PBE gives In3GaTe2Se2 (#22) ((010) in-plane biaxial strain of -1.5%) an average volume per atom of 30 Å³ per atom.
PBEsol gives scandium yttrium nitride (Sc2YN3) (#12) a density of electronic states g(E) within roughly 0.4 eV on either side of the Fermi level of 0.043 states/eV per atom.